First-principles data

At the PET-MAD-S 1.6 (machine-learned potential) level, a two-dimensional structure of In8Te5SeS2 shows a formation energy per atom of -0.53 eV per atom.
According to LDA, SrTeO4 (C2/c, no. 15) (remark: doubtful: it includes the strain energy of another functional's geometry) has a formation energy per atom of -2.10 eV per atom.
At the WC level, Cs2AsPS6 (Imm2, no. 44) shows a formation energy per atom of -0.74 eV per atom.
At the HSE06 level, CdSnAsSb (I2_12_12_1, no. 24) shows a formation energy per atom of -0.13 eV per atom.